Calculated properties

With r²SCAN+U, we obtain for Lu3O6Ti (space group Ia-3) a modulus of rigidity of 67 GPa and a Young's modulus of elasticity of 177 GPa.
Calculations on Te2Zr3 (space group I4/mmm) with DFT (LDA) yield a modulus of rigidity of 44 GPa and a Young's modulus of elasticity of 106 GPa.
Calculations on Ca3Ge5Lu2 (space group Pbcm) with DFT-r2SCAN yield a volumetric mass density of 6.02 g/cm^3, an energy above the convex hull of competing phases of 21 meV atom⁻¹, an E_coh per atom of 4.21 eV per atom and a density of states at the Fermi energy of 0.36 per eV per atom.
Calculations on CNZr6(10-10) (space group P-31c) with DFT-r2SCAN yield a work function φ of 3.2 eV.